Calculated properties

* thermal ALD of NiSi on Ni/Si-terminated NiSi(111) from Ni(Me-amd)2, then SiH4, doses: 10 Pa for 2 s then 100 Pa for 10 s, with 5 s purges, Me-amd: N,N'-dimethylacetamidinate: a mean-field microkinetic model on optB88-vdW//rev-vdW-DF2 (worse than guessing on published processes) (remark: this model missed its lab check; growth from the precursor alone may be false; the precursor already loosens a ligand as it lands; the model has no sink for the precursor's carbon, so any that stays limits growth; saturation is unsure, as dense layers rebuild the surface; unlimited, CVD-like growth from an endless supply of gas, off the film's composition, with solid C favoured; the amount may depend on the film's assumed reach) net Ni growth per cycle (300 °C) 92 atoms/nm², net Si growth per cycle (300 °C) 170 atoms/nm²
* AB-type thermal ALD process for NiSi2 (A = CpNi(η³-allyl), B = SiH2I2) on NiSi2(111) with Si termination, doses: 10 Pa for 2 s then 100 Pa for 10 s, with 5 s purges: a mean-field microkinetic model on RPBE//rev-vdW-DF2 (worse than guessing on published processes) (remark: this model missed its lab check; growth from the precursor alone may be false; the model has no sink for the precursor's carbon, so any that stays limits growth; some by-products' volatility is assumed; no growth of NiSi2, with solid C favoured; that may be false, as this functional puts deposition too far uphill; not yet steady) net Ni growth per cycle (200 °C) 0.0065 atoms/nm², net Si growth per cycle (200 °C) 0.00 atoms/nm², net Ni growth per cycle (300 °C) 0.00 atoms/nm², net Si growth per cycle (300 °C) 0.00 atoms/nm², net Ni growth per cycle (400 °C) 0.00 atoms/nm², net Si growth per cycle (400 °C) 0.00 atoms/nm²
* thermal atomic layer deposition of Ni2Si on the Ni-terminated (100) surface of δ-Ni2Si (lattice parameters b < a < c) by sequential exposure to Ni(CH2CHCH2)2 and SiH3Cl, doses: 10 Pa for 2 s then 100 Pa for 10 s, with 5 s purges: a mean-field microkinetic model on RPBE//rev-vdW-DF2 (worse than guessing on published processes) (remark: this model missed its lab check; growth from the precursor alone may be false; the precursor already loosens a ligand as it lands; the model has no sink for the precursor's carbon, so any that stays limits growth; saturation is unsure, as dense layers rebuild the surface; unlimited, CVD-like growth from an endless supply of gas, off the film's composition, with solid C favoured) net Ni growth per cycle (100 °C) 9.1 atoms/nm², net Si growth per cycle (100 °C) 0.00 atoms/nm², net Ni growth per cycle (200 °C) 4.5 atoms/nm², net Si growth per cycle (200 °C) 9.1 atoms/nm², net Ni growth per cycle (300 °C) 41 atoms/nm², net Si growth per cycle (300 °C) 82 atoms/nm²